Calculated properties

A surface Ga atom (bonded to 4 O, and to N of the adsorbate; 2.0 Å below the adsorbate-free surface's top heavy atom) beside intact adsorbed Zr(NMe2)4 on clean amorphous InGaZnO4 surface (adsorbed at a surface density of 0.86 × 10¹⁴ per cm²) was studied in HSE06 ΔSCF on r2SCAN+rVV10 geometries (remark: its lab check passed, but had no case like this; one small patch, and a learned potential made the glass; partly dissociated, with a bond stretched by over 18%; its calibration, in a metal, may not carry over), where its Ga 2p3/2 binding energy (referenced to the vacuum level of the adsorbate-free surface, calibrated to one measured line) equals 1123.19 eV.

Within ωB97M(2)//PBE0-D3(BJ), the gas-phase reaction cyclo[C(CH3)CH2CH2CHCHCH] → cyclo[C(CH3)CHCH2CHCHCH] + H (remark: not checked against measurements) is found to have a ΔrH(298 K) of 321.7 kJ mol⁻¹.

the gas-phase dissociation GeCl2(OEt)⁺ → GeCl2⁺ + OEt was studied in ωB97M-V//ωB97X-D3(BJ) (remark: not checked against measurements; a structure keeps a stray imaginary mode), where its dissociation energy at 0 K equals 3.81 eV.

Within RPBE//rev-vdW-DF2, the reaction CoH(PF3)4(g) + 3/2 SiH3Cl(g) → CoSi(s) + 1/2 SiHCl3(g) + 4 PF3(g) + 5/2 H2(g) (remark: this method missed its lab check, putting depositions too far uphill) is found to have a ΔEel for the reaction of 0.28 eV, a Gibbs free energy of reaction at 200 °C and 1 bar partial pressure of each gas of -3.08 eV, a Gibbs free energy of reaction at 300 °C and 1 bar partial pressure of each gas of -3.71 eV and a Gibbs free energy of reaction at 400 °C and 1 bar partial pressure of each gas of -4.33 eV.

Within r2SCAN+rVV10, Cl at an interstitial site (Cl_i) in 2H-molybdenum disulfide (space group P63/mmc, No. 194) is found to have a net atomic charge of Cl from Bader analysis, defect charge state +1 of -0.18 e and a net atomic charge of Cl from Bader analysis, defect charge state -1 of -0.45 e.

the dissociative (e,2e) reaction of gas-phase LiCl yielding Li⁺ and atomic Cl was studied in r2SCAN-D4//ωB97X-D3(BJ) (remark: not checked against measurements), where its thermochemical threshold at 0 K equals 10.12 eV.

the reaction Ru(C2H5)Cp(CO)2* → Ru(C2H5)Cp(CO)* + CO* on Ru(0001) precovered with 1.9 (Cp) per nm² (1.59 nm² surface supercell) was studied in harmonic transition-state theory on optB88-vdW//rev-vdW-DF2 (remark: the same calculation in rev-vdW-DF2 missed its lab check on clean surfaces' barriers; may be too fast, as any rise to the separated fragments isn't counted), where its log10 of the forward rate constant in s⁻¹ at 200 °C equals 13.0, its log10 of the forward rate constant in s⁻¹ at 300 °C equals 13.1, its log10 of the forward rate constant in s⁻¹ at 400 °C equals 13.1 and its log10 of the reactive sticking coefficient at 300 °C, neglecting site blocking by the layer equals 0.0.

Co substituting for Si at the coincidence interface of B20 CoSi(001) with TiN(001) (TiN strained -2.4% and -2.4% to fit a 4:9 surface-cell match at 0°, antisite density one per 0.77 nm²) was studied in PBEsol (remark: not checked against measurements; an idealized interface, with no sites tried inside the TiN; the interface was relaxed in a higher electronic state), where its minimum segregation energy over all sites, relative to a substitutional site in bulk CoSi (negative if bound) equals -1.30 eV.

Within transition-state theory on ωB97M-V//r2SCAN+rVV10, the reaction [C6H6N]* + HfI4 → I* + [C6H6N]HfI3 at a full inhibitor layer of aniline (bound by aniline + OH* → C6H6N* + H2O; 4.2 per nm²) on amorphous HfO2 surface with an OH density of 6.7 nm⁻² (surface cell area 1.19 nm², p = 10 Pa) (remark: not checked against measurements; from a constrained structure, not a true saddle; one patch of a glass that a learned potential made; with estimated vibrations) is found to have an Ea(from adsorbed state, 250 °C) in the Arrhenius rate law of 0.94 eV, a common logarithm of the forward reaction rate coefficient (per second, from the adsorbed state) at 250 °C of 2.9, a log10(k_rev/s⁻¹) at 250 °C of 2.1 and a log10 of the reaction probability at 250 °C of -9.0.

Ir on Pt's site beside a vacancy of Se in free-standing monolayer 1T-PtSe2 was studied in HSE06 (remark: depends on the cell's size; a hybrid suits the metal reservoir poorly; a lower bound, as the guest's own compounds aren't counted; not checked against measurements), where its defect formation energy in the neutral charge state, Pt-rich limit, bulk fcc Ir as the Ir reservoir equals 1.74 eV and its defect formation energy in the neutral charge state, Se-rich limit, bulk fcc Ir as the Ir reservoir equals 0.96 eV.

A Zn atom (bonded to 4 O at 1.96 to 2.00 Å and 1 Ag at 2.59 Å; bonded to the added Ag; 2.7 Å into the amorphous In3GaZn2O8 from the interface) at interstitial Ag (charge +1; 0.5 Å into the amorphous In3GaZn2O8 from the interface) in a stack of a-HfO2/a-In3GaZn2O8 stack was studied in PBEsol ΔSCF on HSE06 geometries (remark: atoms' shifts narrowly missed their lab check; one small model of the interface; includes a wider rearrangement of the stack; atoms move off their sites), where its ΔEB(Zn 2p) referenced to the average line position inside the a-In3GaZn2O8 layer without the defect equals 0.34 eV, its initial-state Zn 2p CLS vs. the mean line of the defect-free a-In3GaZn2O8 interior equals 0.69 eV and its Zn 2p CLS, screening part (ref. mean line inside defect-free a-In3GaZn2O8) equals -0.35 eV.

A Sc vacancy defect complexed with H at an interstitial site (Vac_Sc–H_i) in cubic scandium oxide (ground-state structure at each charge state q) was studied in DD-r2SCAN (remark: the pair may not be bound; its two charges lie on unlike sites or axes; not checked against measurements), where its transition level ε(2-/4-) measured from the VBM equals 5.77 eV, its ∂(ε(-2/-4) − E_VBM)/∂P equals 34 meV/GPa and its pressure coefficient of the (-2/-4) transition level relative to the conduction band, as depth below the CBM equals -26 meV/GPa.

Within DD-PBE0, the O-site F dopant in amorphous InGaZnO (In/Ga/Zn = 1/3/2) (O position, pre-defect bond distances (Å): 1.79 (Ga), 1.94 (Zn), 2.10 (Zn), 2.41 (In), EC − EF = 0, ref. ½F2 and ½O2) (remark: a learned potential made the glass; not checked against measurements; one site in one model) is found to have an energy of formation for charge state +1 of -0.13 eV.

GaCuZr (space group P63/mmc, No. 194) was studied in r2SCAN + SOC (remark: not checked against measurements; the lattice has imaginary phonons at 295 K in one or more functionals), where its G/A (ballistic) across (0001) equals 0.701 ×10¹⁵ S/m², its G/A (ballistic) across (10-10) equals 0.615 ×10¹⁵ S/m², its G/A (ballistic) across (11-20) equals 0.632 ×10¹⁵ S/m², its G/A (ballistic) across (10-11) equals 0.689 ×10¹⁵ S/m² and its ⟨G/A⟩ in the ballistic limit, averaged over all plane normals equals 0.689 ×10¹⁵ S/m².

Within r2SCAN-D4//ωB97X-D3(BJ), the gas-phase dissociative ionization e⁻ + n-C4F9 → CF3CF2CF2CF⁺ (rearranged) + F + 2 e⁻ (parent molecule: nonafluorobutyl radical) (remark: not checked against measurements) is found to have a thermochemical threshold at 0 K of 14.02 eV.

a regular Ga-O bond near the interface of amorphous HfO2 on amorphous InGa3Zn2O8 (2.2 Å into the amorphous InGa3Zn2O8 from interface 1, total charge 0, reaction: Ga-O + NH3 → Ga-NH2 + H-O) was studied in HSE06 (remark: one path at one site in one model; an end point may not be fully relaxed; the end is hardly a minimum; the products have a lower arrangement; not checked against measurements), where its EFS relative to neutral site + NH3(g) equals 1.65 eV.